First-principles data

tetragonal W2Co3Al in P4/mmm, on the lattice of Ti2Co3Al
functional: DFT (r2SCAN)
near-Fermi-level density of states (DOS, window half-width ≈ 0.2 eV): 0.468 states/eV per atom
spin polarization ratio near the Fermi energy: 23.74 %
largest local magnetic moment (spin contribution): 1.776 Bohr magnetons

tetragonal Hf3ScAs2 in P-4m2
functional: rSCAN
near-Fermi-level density of states (DOS, window half-width ≈ 0.2 eV): 0.687 states/eV per atom

orthorhombic WZnAl2 in Pmm2
functional: vdW-DF-cx
near-Fermi-level density of states (DOS, window half-width ≈ 0.2 eV): 0.427 states/eV per atom
mean Fermi velocity ⟨vF⟩: 4.651 10⁵ m/s
total-energy difference E − E_I4/mmm: 100.3 meV atom⁻¹

Nb5Ir in Cmmm, at 4 GPa
functional: LDA (VWN)
near-Fermi-level density of states (DOS, window half-width ≈ 0.2 eV): 0.598 states/eV per atom

trigonal Mg2Ti4CN in P-3m1
functional: hybrid DFT (HSE06)
near-Fermi-level density of states (DOS, window half-width ≈ 0.2 eV): 0.364 states/eV per atom

orthorhombic La2YBiTe2 in Imm2
functional: TM
near-Fermi-level density of states (DOS, window half-width ≈ 0.2 eV): 0.551 states/eV per atom

Ca2CuAgCoO2S2 in I-4m2
functional: OFR2
near-Fermi-level density of states (DOS, window half-width ≈ 0.2 eV): 0.395 states/eV per atom
spin polarization ratio near the Fermi energy: -82.85 %
largest local magnetic moment (spin contribution): 1.266 Bohr magnetons

trigonal W2HfS2Se2Te2 in P3m1
functional: DFT-LDA
near-Fermi-level density of states (DOS, window half-width ≈ 0.2 eV): 0.368 states/eV per atom

InGaNSb in P3m1, at 6 GPa
functional: hybrid DFT (HSE06)
near-Fermi-level density of states (DOS, window half-width ≈ 0.2 eV): 0.225 states/eV per atom

monoclinic Hg2InBi5 in Cm
functional: BEEF-vdW
near-Fermi-level density of states (DOS, window half-width ≈ 0.2 eV): 0.472 states/eV per atom

rhombohedral GeBi2Se2Te2 in R-3m, at 2 GPa
functional: DFT-LDA
near-Fermi-level density of states (DOS, window half-width ≈ 0.2 eV): 0.401 states/eV per atom

orthorhombic CaEuFe4Si4 in Cmmm, -2% biaxial strain in the (010) plane
functional: DFT (PBEsol)
near-Fermi-level density of states (DOS, window half-width ≈ 0.2 eV): 1.250 states/eV per atom
spin polarization ratio near the Fermi energy: 0.72 %
largest local magnetic moment (spin contribution): 6.550 Bohr magnetons
elastic strain energy: 5.974 meV atom⁻¹
mean biaxial stress (tension positive): -3.157 GPa

rhombohedral Sr4O3 in R-3m, at 4 GPa
functional: MS2
near-Fermi-level density of states (DOS, window half-width ≈ 0.2 eV): 0.295 states/eV per atom

trigonal BaYCu2Pb2 in P-3m1
functional: SCAN
near-Fermi-level density of states (DOS, window half-width ≈ 0.2 eV): 0.423 states/eV per atom

Pd2AgAuZn in Cmcm
functional: TASK
near-Fermi-level density of states (DOS, window half-width ≈ 0.2 eV): 0.252 states/eV per atom

orthorhombic La2OsCuSi4 in Amm2
functional: vdW-DF-C09
near-Fermi-level density of states (DOS, window half-width ≈ 0.2 eV): 0.458 states/eV per atom

Nb4W in I4/m
functional: DFT (r2SCAN)
near-Fermi-level density of states (DOS, window half-width ≈ 0.2 eV): 1.133 states/eV per atom

Ag2Zn3Ga3 in R32
functional: DFT (PBEsol)
near-Fermi-level density of states (DOS, window half-width ≈ 0.2 eV): 0.181 states/eV per atom

rhombohedral SrMg2Au2Al2 in R-3m
functional: WC
near-Fermi-level density of states (DOS, window half-width ≈ 0.2 eV): 0.525 states/eV per atom

Ta2V3W in R-3m, -2% biaxial strain in the (11-20) plane
functional: HISS+SOC
near-Fermi-level density of states (DOS, window half-width ≈ 0.2 eV): 0.224 states/eV per atom

Y2ScBN4 in I-4m2
functional: BLYP
near-Fermi-level density of states (DOS, window half-width ≈ 0.2 eV): 0.045 states/eV per atom

cubic TaW2Al in Fm-3m, on the lattice of TaW2Cu
functional: DFT (r2SCAN)
near-Fermi-level density of states (DOS, window half-width ≈ 0.2 eV): 0.860 states/eV per atom
mean Fermi velocity ⟨vF⟩: 4.588 10⁵ m/s

triclinic Gd2Co2B3C in P1
functional: DFT (r2SCAN)
near-Fermi-level density of states (DOS, window half-width ≈ 0.2 eV): 0.433 states/eV per atom
spin polarization ratio near the Fermi energy: 17.57 %
largest local magnetic moment (spin contribution): 7.029 Bohr magnetons

orthorhombic ScWFe in Imma
functional: DFT (PBEsol)
near-Fermi-level density of states (DOS, window half-width ≈ 0.2 eV): 0.819 states/eV per atom
spin polarization ratio near the Fermi energy: -10.03 %
largest local magnetic moment (spin contribution): 0.740 Bohr magnetons

hexagonal palladium(II) sulfide (PdS) in P63/mmc
functional: DFT (PBEsol)
near-Fermi-level density of states (DOS, window half-width ≈ 0.2 eV): 0.493 states/eV per atom

orthorhombic WAu3 in Pmmn, +1.5% uniaxial strain along [010]
functional: AM05
near-Fermi-level density of states (DOS, window half-width ≈ 0.2 eV): 1.075 states/eV per atom
elastic strain energy: 1.495 meV atom⁻¹
σ (uniaxial, tension positive): 1.941 GPa

tetragonal Ti4VIn3 in I4/mmm
functional: hybrid DFT (HSE06)
near-Fermi-level density of states (DOS, window half-width ≈ 0.2 eV): 0.368 states/eV per atom

orthorhombic Nb3Rh in Cmcm
functional: hybrid DFT (HSE06)
near-Fermi-level density of states (DOS, window half-width ≈ 0.2 eV): 0.433 states/eV per atom

hexagonal Nb3Co2Al3 in P-62m
functional: DFT-LDA
near-Fermi-level density of states (DOS, window half-width ≈ 0.2 eV): 1.060 states/eV per atom
largest local magnetic moment (spin contribution): 0.000 Bohr magnetons

rhombohedral V4W3 in R-3m
functional: DFT (r2SCAN)
near-Fermi-level density of states (DOS, window half-width ≈ 0.2 eV): 0.995 states/eV per atom

cubic NiCd3 in Pm-3m
functional: DFT (r2SCAN)
near-Fermi-level density of states (DOS, window half-width ≈ 0.2 eV): 0.411 states/eV per atom
mean Fermi velocity ⟨vF⟩: 8.742 10⁵ m/s
G_VRH: 28.88 GPa
VRH-averaged elastic modulus E: 78.53 GPa
elastic constant C11: 113.3 GPa
elastic constant C12: 82.99 GPa

cubic MgAuSb in F-43m, +2% biaxial strain in the (001) plane
functional: r2SCAN+D3(BJ)
near-Fermi-level density of states (DOS, window half-width ≈ 0.2 eV): 0.131 states/eV per atom